First-principles data

| compound | space group | system | theory | result |
|---|---|---|---|---|
| Sr2Fe3O5 | Immm | on the lattice of Sr2Cu3O5 | PBEsol | mean distance to the nearest neighbour 2.056 Å; mean distance from the Fe site to its first shell of neighbours 2.015 Å |
| Mg$_{2}$Zn$_{4}$Se$_{5}$Te | Cm, No. 8 | +2% (100) biaxial strain | r2SCAN | electron effective mass 0.15 m_e |